| Compound | Case | Functional | Remark | ΔE_bulk of the parent crystal at the same strain vs. the strain-free m-phase (P21/c) [meV per cation] |
|---|---|---|---|---|
| Pca2_1 HfO2 (110) slab in vacuum (8 cation layers) | polar axis along c, under -3% biaxial strain, clean surfaces | one-shot HSE06 on r2SCAN+rVV10 orbitals and geometries | not checked against measurements | 171.1 |
| a free-standing (110) film of 6 cation layers cut from tetragonal (P42/nmc) ZrO2 | indexed on a 3.6 × 3.6 × 5.2 Å cell, at +3% biaxial strain, bare, held to its symmetry | PBEsol on r2SCAN+rVV10 geometries | not checked against measurements | 161.9 |
| Pca2_1 Hf0.5Zr0.5O2 (001) slab in vacuum (6 cation layers) | polar axis c, Hf and Zr in alternate planes, at +1.5% biaxial strain, bare, faces named by its polarization as cut | LDA on r2SCAN+rVV10 geometries | not checked against measurements | 89.4 |